Calculated properties

Cu2O (Pn-3m), +3% biaxial strain in the (001) plane; rigid-ion Morse (force field); total energy per atom referenced to zero strain: -1.937 meV atom⁻¹; ⟨σ$_{∥}$⟩ (tension positive): -0.827 GPa
ordered Si$_{0.5}$Ge$_{0.25}$Sn$_{0.25}$ (P3m1, no. 156), uniaxial [11$\bar{2}$0] strain of +1.5%; DFT-PBE; total energy per atom referenced to zero strain: 1.869 meV atom⁻¹; uniaxial stress (tension positive): 1.645 GPa
Sn$_{2}$AsPCl$_{2}$, 2D sheet; HSE06@PBE; calculated band gap: 2.3 eV
ordered Sn$_{0.5}$Si$_{1.5}$GeC (Cm, no. 8), +0.5% biaxial strain parallel to (001); DFT (LDA); density of states within about 0.2 eV of the Fermi energy: 0.055 states/eV per atom
Ta3N5 (Imm2), +3% biaxial strain in the (001) plane; HSE06@PBE; calculated band gap: 2.5 eV
NbTaS$_{5}$ (Amm2, no. 38); DFT-r2SCAN (remark: doubtful: it includes the strain energy of another functional's geometry); enthalpy of formation: -0.7 eV atom⁻¹
Cs2SnCdCl6 (P4/mmm), on the lattice of Cs2SnGeCl6; r2SCAN+D3(BJ); calculated direct gap E$_{g}$,dir: 1.536 eV
manganese metagermanate ilmenite, uniaxial [0001] strain of -2%; DFT-PBE; calculated direct gap E$_{g}$,dir: 1.140 eV
Sn2SiGe3 (P3m1), -1% biaxial strain in the (0001) plane; DFT-PBEsol; out-of-plane strain normal to (0001): 0.488 %
SiNb2N3 (P-3m1), -3.6% biaxial strain in the (0001) plane; LAK; density of states within about 0.4 eV of the Fermi energy: 0.274 states/eV per atom
GeF$_{2}$ (germanium difluoride) (Pnma, no. 62), +1.5% biaxial strain parallel to (010); PBE+D3(BJ); total energy per atom referenced to zero strain: -0.171 meV atom⁻¹; ⟨σ$_{∥}$⟩ (tension positive): 0.378 GPa
Fe$_{4}$CuCaO$_{8}$ (R3m, no. 160); PBE+U; net magnetization: 0.6 Bohr magnetons per atom